Calculated properties

| Crystal | Symmetry | Case | Theory | Mean IS (vs. metallic Ir) [mm/s] |
|---|---|---|---|---|
| YIr2Al2 | P4/nmm, no. 129 | 193Ir Mössbauer spectroscopy | DFT-r2SCAN | 1.10 |